r²SCAN+rVV10 gives K3Tl3CaBr8 in R-3m a DOS-weighted average of E − E_VBM over occupied Br 4p states of -1.50 eV. r²SCAN+rVV10 predicts that Cs2NaTl3Br6 in C2/m has a DOS-weighted average of E − E_VBM over occupied Br 4p states of -1.27 eV. r²SCAN+rVV10 predicts that Ba₃SnS₅ in I4/mcm has a DOS-weighted average of E − E_VBM over occupied S 3p states of -2.15 eV. r²SCAN+rVV10 predicts that Cs₅TlI₆ in C2/m has a DOS-weighted average of E − E_VBM over occupied I 5p states of -0.71 eV. r²SCAN+rVV10 predicts that BaHoAgSe3 in Cmcm has a DOS-weighted average of E − E_VBM over occupied Se 4p states of -2.31 eV. r²SCAN+U+rVV10 predicts that CoSnBr₆ in C2/c has a DOS-weighted average of E − E_VBM over occupied Br 4p states of -1.66 eV. r²SCAN+rVV10 gives CsK₂MoS₄ in Fmm2 a DOS-weighted average of E − E_VBM over occupied S 3p states of -3.27 eV. r²SCAN+rVV10 gives C₆H₁₆GeI₂P₂ in P-1 a DOS-weighted average of E − E_VBM over occupied H 1s states of -5.72 eV, an iodine 5p occupation number per atom of 5.5 and a DOS-weighted average of E − E_VBM over occupied I 5p states of -1.09 eV. r²SCAN+rVV10 predicts that BiTeCl in P6₃mc has a DOS-weighted average of E − E_VBM over occupied Te 5p states of -1.71 eV, a chlorine 3p occupation number per atom of 5.5 and a DOS-weighted average of E − E_VBM over occupied Cl 3p states of -2.83 eV. r2SCAN gives Ag₂SnGeS₄ in Ama2 a DOS-weighted average of E − E_VBM over occupied Ge 4s states of -10.42 eV, a germanium 4p occupation number per atom of 2.2, a sulfur 3p occupation number per atom of 4.7 and a DOS-weighted average of E − E_VBM over occupied S 3p states of -2.94 eV. r²SCAN+rVV10 gives KGaI₂ in Cm a DOS-weighted average of E − E_VBM over occupied I 5p states of -2.11 eV. r²SCAN+rVV10 gives LiIn2AsSe2 in I-4m2 a DOS-weighted average of E − E_VBM over occupied As 4p states of -2.18 eV, a selenium 4p occupation number per atom of 4.8 and a DOS-weighted average of E − E_VBM over occupied Se 4p states of -1.91 eV.